Calculated properties

[r2SCAN + Kubo-Greenwood on PBEsol geometries] CoSi (P213), randomly placed interstitial C atoms, 6.2 per 100 lattice sites, begun with parallel moments, atoms at rest, averaged over directions (remark: not checked against measurements; unreliable and perhaps mostly an artifact, as the method gives even the perfect crystal a sizable resistivity; the host has few or slow carriers, so it may be off severalfold; the interstitials may not be on their most stable site; another site could change it twofold or more; a cell changed shape, which a film might not allow; not fully relaxed; this functional tends to overestimate metals' moments): ρ_0↑ (↑ = spin parallel to the starting moments) = 760 micro-ohm cm, residual resistivity ρ_↓ of the spin channel antiparallel to the initial magnetic moments = 860 micro-ohm cm
[LDA + Kubo-Greenwood on PBEsol geometries] Ni60Al15C25 with an amorphous structure, melt-quenched, begun with parallel moments, atoms at rest (remark: the same calculation in PBEsol missed its lab check on glasses; some light atoms bonded to each other; a learned potential made the glass): channel-resolved ρ_0, spin parallel to the initial moments = 370 micro-ohm cm, single-channel residual resistivity for spin opposite to the starting moments = 370 micro-ohm cm